DFT results

crystal & space group & experimental value & theory & remark & result \\
\hline
O7PbW2 & I4/mmm & - & DFT-r2SCAN & - & net magnetic moment μ 0.00 Bohr magnetons per atom \\
LiBaSmSe3 & Cmcm & - & DFT-PBE & - & cell volume per atom 27.7 A^3/atom \\
FeMnS2 & Pccm & - & DFT-r2SCAN & - & calculated bandgap energy 0.79 eV \\
F8Fe3KO & P4/mmm & - & r2SCAN+U & - & heat of formation -2.56 eV atom⁻¹ \\
AgLuTe2 & P-42_1m & - & r2SCAN+rVV10 & - & cell volume per atom 28.1 A^3/atom \\
NaCuO2 & Cmcm & - & DFT-HSE06 & - & calculated smallest direct band-gap energy Eg,dir 2.85 eV \\
rhenium monosilicide & P2_13 & density = 13.077 g/cm³ (X-ray) & DFT-PBE & - & density 12.89 g/cm3; energy above the lowest-energy combination of other phases 36 meV/atom; cohesive energy of the solid 6.48 eV atom⁻¹; DOS at EF 0.67 per eV per atom \\
K2O6OsSr & P2_1/c & - & DFT-PBE & - & density 4.67 g/cm3; energy above the lowest-energy combination of other phases -20 meV/atom; cohesive energy of the solid 4.75 eV atom⁻¹ \\
BaNbO6ScSr & R3 & - & DFT-HSE06 & - & cell volume per atom 13.5 A^3/atom \\
Be6Fe2O9 & Cm & - & r2SCAN+U & - & maximum on-site magnetic moment 3.68 μB; saturation magnetization 0.00 T; magnetic energy difference ΔE = E_other − EFM (lowest-energy other order) -178 meV per magnetic atom \\
BN2Sc & I-42d & - & DFT-r2SCAN & - & net magnetic moment μ 0.00 Bohr magnetons per atom \\
copper sesquioxide & P2_1/m & - & DFT-HSE06 & - & calculated bandgap energy 1.11 eV \\
AsCdNa & P6_3/mmc & - & DFT-r2SCAN & - & heat of formation -0.44 eV atom⁻¹ \\
manganous fluoride & Pa-3 & MnF2 (P42/mnm): formation enthalpy = -190 kcal/mol (298 K) & DFT-PBE & - & heat of formation -2.30 eV atom⁻¹ \\
LuN3W & R3c & - & r2SCAN+rVV10 & - & cell volume per atom 11.9 A^3/atom \\
BaNa2O6Si2 & P2_1 & - & an optimally tuned hybrid (PBE-based, with a spin-orbit correction) & - & calculated smallest vertical gap minus fundamental gap at the optimally tuned hybrid level 0.00 eV \\
Na2FeVO4 & P2/m & - & r2SCAN+U & the magnetic order is undecided & maximum on-site magnetic moment 3.98 μB; saturation magnetization 0.00 T; magnetic energy difference ΔE = E_other − EFM (lowest-energy other order) -56 meV per magnetic atom \\
Fe4Ni11S16 & P3m1 & - & DFT-r2SCAN & - & density 5.06 g/cm3; energy above the lowest-energy combination of other phases 34 meV/atom; cohesive energy of the solid 4.25 eV atom⁻¹; DOS at EF 0.28 per eV per atom \\
Br5Fr2Sc & P4/mmm & - & r2SCAN+rVV10 & - & heat of formation -2.01 eV atom⁻¹ \\
Co6Fe3S8 & R-3m & - & DFT-PBE & - & net magnetic moment μ 0.00 Bohr magnetons per atom \\
potassium iodide & P-6m2 & - & DFT-r2SCAN & - & net magnetic moment μ 0.00 Bohr magnetons per atom \\
BaYbTe2 & R-3m & - & DFT-PBE & - & net magnetic moment μ 0.00 Bohr magnetons per atom \\
AgCrMn3Se5 & R3m & - & DFT-r2SCAN & - & heat of formation -0.75 eV atom⁻¹ \\
Cs3Bi2Br9 & P-3m1 & band gap = 2.56 eV (undoped) & DFT-HSE06 & - & calculated smallest direct band-gap energy Eg,dir 3.14 eV \\